First-principles data

| Compound | Case | Method | Remark | Change in the vacuum energy level from the adsorbate-free to the adsorbate-covered surface [eV] |
|---|---|---|---|---|
| hydroxylated anatase TiO$_{2}$(001) surface (4.7 terminal OH/nm²) | adsorbed product of the step O-H* + TiBr4 → O-TiBr3* + HBr, adsorbate coverage of 0.78 per nm² | r2SCAN on r2SCAN+rVV10 geometries | the real surface's full reconstruction is left out; the product may have lower forms | 0.45 |
| uncovered (100) face of Si$_{0.5}$Ge$_{0.5}$, reconstructed into asymmetric dimers with primitive (2×2) periodicity | reacted HBr (split into Br (on Si) and H (on Ge)), adsorbate coverage of 0.82 per nm² | r2SCAN on r2SCAN+rVV10 geometries | one random arrangement of the alloy; other products may be lower | 0.09 |
| bare monoclinic HfO2(001) | intact adsorbed RuO4, coverage 0.95 per nm² | r2SCAN on r2SCAN+rVV10 geometries | the surface is metastable, as it has a lower form; a bond of the surface opens | 0.14 |
| Al$_{2}$O$_{3}$(1$\bar{1}$02) (α phase, clean surface) | intact adsorbed acetylacetone (enol), adsorbate coverage of 0.82 per nm² | r2SCAN on r2SCAN+rVV10 geometries | at best metastable, as a reacted form is lower | -1.28 |